{"formula": "Zr2TaN3", "sg": "Immm, No. 71", "xc": "r2SCAN+D3(BJ)", "density of states within about 0.2 eV of the Fermi level [states/eV per atom]": 0.337}
{"formula": "HfTaCoNi", "sg": "Amm2", "xc": "SevenNet-0 (machine-learned potential)", "shear modulus (Hill average) [GPa]": 31.40, "Young's modulus (Hill average) [GPa]": 89.36, "Poisson's ratio (Hill average)": 0.423, "longitudinal speed of sound in a polycrystal [km/s]": 4.247, "transverse speed of sound in a polycrystal [km/s]": 1.552, "elastic Debye temperature [K]": 211.8}
{"formula": "NiPtCuAl", "sg": "Pmmm, No. 47", "xc": "SCAN", "density of states within about 0.2 eV of the Fermi level [states/eV per atom]": 0.276}
{"formula": "NaAg4Br5", "sg": "I4/mmm, No. 139", "case": "-1.6% (001) biaxial strain", "xc": "GGA-PBEsol", "energy relative to the unstrained cell [meV/atom]": 2.905, "mean in-plane stress, positive in tension [GPa]": -1.304}